Simulation summary

r2SCAN0 run on BaSrAgBi (F-43m), +2% biaxial strain in the (111) plane finished: energy difference ΔE with respect to the unstrained lattice = 4.207 meV/atom, ⟨σ_∥⟩ (tension positive) = 1.121 GPa